Calculated properties

## ordered ZrS0.5Se0.5Te in P3m1, +0.8% strain applied along the [11-20] axis
optB88-vdW results
average DOS within approximately ±0.2 eV of the Fermi level: 0.524 states/eV per atom
E$_{strain}$: 0.231 meV per atom
uniaxial stress (tension positive): 0.415 GPa

## InSn$_{2}$ in No. 58
DFT (LDA) results
average DOS within approximately ±0.2 eV of the Fermi level: 0.595 states/eV per atom

## LuZr$_{4}$ in No. 87, same cell size and shape as ScZr$_{4}$
rev-vdW-DF2 results
average DOS within approximately ±0.2 eV of the Fermi level: 1.482 states/eV per atom

## W4GaC2As in P-6m2
SOGGA results
average DOS within approximately ±0.2 eV of the Fermi level: 0.529 states/eV per atom

## CaHgNi$_{4}$ in No. 216
OFR2 results
average DOS within approximately ±0.2 eV of the Fermi level: 1.180 states/eV per atom
spin polarization near E$_{F}$: -8.95 %
maximum local spin moment: 0.077 μ_B

## HfCu$_{4}$Pt in No. 216
LAK results
average DOS within approximately ±0.2 eV of the Fermi level: 0.387 states/eV per atom

## TiCo$_{2}$Pt in No. 123, -2.25% equibiaxial strain in (001), other strain components zero
r²SCAN+rVV10 results
remark: doubtful
average DOS within approximately ±0.2 eV of the Fermi level: 0.516 states/eV per atom
average v$_{F}$: 3.161 10⁵ m/s
spin polarization near E$_{F}$: -89.49 %
maximum local spin moment: 1.341 μ_B
E$_{strain}$: 22.32 meV per atom
mean in-plane stress σ$_{∥}$ (positive = tensile): -13.23 GPa

## La2AsTe in P4/mmm
DFT-HSE06 results
average DOS within approximately ±0.2 eV of the Fermi level: 0.297 states/eV per atom
average v$_{F}$: 8.833 10⁵ m/s

## Zr$_{2}$AuZn in No. 65
DFT-r2SCAN results
average DOS within approximately ±0.2 eV of the Fermi level: 0.801 states/eV per atom
average v$_{F}$: 4.977 10⁵ m/s
free-carrier plasma energy averaged over all directions: 5.880 eV
⟨ρλ⟩ (orientational average): 8.664 10⁻¹⁶ Ω m²

## TiGa in No. 123, same cell size and shape as TiAl
OFR2 results
remark: doubtful
average DOS within approximately ±0.2 eV of the Fermi level: 0.793 states/eV per atom

## HfVSe$_{2}$Te$_{2}$ in No. 10, same cell size and shape as HfZrSe$_{2}$Te$_{2}$
rVV10 results
average DOS within approximately ±0.2 eV of the Fermi level: 0.543 states/eV per atom
spin polarization near E$_{F}$: 67.37 %
maximum local spin moment: 1.507 μ_B

## AuRhIn$_{2}$ in No. 123
DFT (LDA) results
average DOS within approximately ±0.2 eV of the Fermi level: 0.470 states/eV per atom
average v$_{F}$: 6.482 10⁵ m/s